First-principles data

With PBEsol on rescaled r²SCAN geometries, we obtain for the Ta-C pair (Ta on Ru's site and interstitial C) in Ru [P63/mmc] (96-site supercell, 4.55 Å apart, sharing 1 host neighbour, C beside 6 Ru) (remark: not checked against measurements; may not be converged with the k-mesh) an E_bind (> 0 attractive, < 0 repulsive) of -0.001 eV.

With RPBE on rescaled r²SCAN geometries, we obtain for the Ta_Mo-O_i pair in Mo (molybdenum) [Im-3m] (supercell of 108 sites, pair distance 2.12 Å, 2 shared host neighbours, O with 3 neighbouring Mo) (remark: not checked against measurements) an E_bind (> 0 attractive, < 0 repulsive) of 0.267 eV.